1. Mo5Nb, (100)-oriented film, film thickness ~8 Å, {111}-oriented with respect to the parent cubic axes, Ta in place of the outermost Mo: r2SCAN+SOC calculated band gap 0.00 eV
2. palladium disulfide(010) surface [Pbca], slab thickness = 5.6 Å: PET-OMAD-S (machine-learned potential) surface formation energy 0.48 J/m²